{"formula": "ZrTiPd₂Si₂", "sg": "P-4m2", "xc": "rSCAN", "remark": "doubtful", "electron effective mass [m0]": 0.87}